Simulation summary

| crystal | space group | theory | remark | E$_{f}$ [eV/atom] | experimental value |
|---|---|---|---|---|---|
| HfWO$_{4}$ | I$\bar{4}$m2 | RPA@r2SCAN | - | -2.58 | - |
| AuSnBi | Cm | RPA@r2SCAN | doubtful: it includes the strain energy of another functional's geometry | 0.01 | - |
| BaLaBS4 | C2/m | LAK | doubtful: it includes the strain energy of another functional's geometry | -1.88 | - |
| Cs$_{3}$RhO$_{4}$ | I4/mmm | AM05 | doubtful: it includes the strain energy of another functional's geometry | -1.20 | - |
| NiPt$_{2}$PdSi$_{4}$ | Pm | PBEsol | - | -0.66 | - |
| SbInSeTe$_{2}$ | R3m | r2SCAN+D3(BJ) | - | -0.33 | - |
| CuCd$_{2}$GaS$_{4}$ | Pmn2$_{1}$ | PET-OMat-S (machine-learned potential) | - | -0.60 | - |
| CsLaCdSe$_{3}$ | Cmcm | r2SCAN | - | -1.67 | - |
| Mn$_{2}$Au$_{3}$ | I4/mmm | optB88-vdW | doubtful: it includes the strain energy of another functional's geometry | -0.04 | - |
| SrAg$_{2}$GeS$_{3}$Se | P2$_{1}$ | TPSS | doubtful: it includes the strain energy of another functional's geometry | -0.72 | - |
| V$_{2}$NbSe$_{4}$Te$_{2}$ | P$\bar{6}$m2 | r2SCAN+rVV10 | doubtful | -0.69 | - |
| YBiCu2Te4 | P2/m | PBEsol | - | -0.47 | - |
| CoNiAs | Pnma | LDA | doubtful: it includes the strain energy of another functional's geometry | -0.25 | - |
| Tl2GeSe3 | P-1 | optB88-vdW | doubtful: it includes the strain energy of another functional's geometry | -0.39 | - |
| Ca$_{3}$SiO$_{5}$ | I4/mcm | PBEsol | - | -3.02 | Ca3SiO5 (phase not stated): formation enthalpy -688.1 kcal/mol (single crystal, 298 K) |
| WGaF6 | F-43m | PBEsol+SOC | - | -2.24 | - |